First-principles data

InGaSSe [P63mc]
functional: optB88-vdW
remark: doubtful: it includes the strain energy of another functional's geometry
formation enthalpy: -0.57 eV atom⁻¹

NbRuNiAl [P4mm]
functional: MACE-MPA-0 (machine-learned potential)
lowest Γ-point phonon frequency excluding acoustic modes (imaginary reported as negative): 107.6 1/cm

Cu<sub>10</sub>InSn [C2/m], -2.4% biaxial strain parallel to (010), zero out-of-plane strain
functional: PBEsol
remark: without LO-TO splitting
highest Γ-point phonon frequency: 269 1/cm

YMnRuSi<sub>2</sub> [I-4m2]
functional: HISS
average volume per atom: 16.5 A^3/atom

Bi<sub>2</sub>S<sub>3</sub> [R-3c]
functional: LC-ωPBE
calculated bandgap: 5.87 eV
measured: Bi2S3 (orthorhombic, Pnma): band gap = 1.25 eV

WC-type MoN [P-6m2], shear strain of +3.6% between the [11-20] and [0001] directions
functional: r2SCAN
remark: without LO-TO splitting
highest Γ-point phonon frequency: 547 1/cm

monoclinic Li2 Lu1 Se4 Y1 [P2/m]
functional: DD-PBE0
calculated lowest direct bandgap: 2.626 eV

KLi2AsS4 [I-42m]
functional: PET-MAD-S 1.6 (machine-learned potential)
formation enthalpy: -1.03 eV atom⁻¹